First-principles data

With r2SCAN meta-GGA, we obtain for ScTaCo₄Ga₂ (#187) an E_form of -0.23 eV atom⁻¹.
Calculations on Ti₄AlCN₂ (#187) with MACE-MPA-0 (machine-learned potential) yield an E_form of -1.15 eV atom⁻¹.
Calculations on ordered HgS₀.₂₅Se₀.₅Te₀.₂₅ (#160) with PET-MAD-S 1.6 (machine-learned potential) yield an E_form of -0.22 eV atom⁻¹.
With DFT (PBEsol), we obtain for Sr₈AuN₄ (#166) an E_form of -0.65 eV atom⁻¹.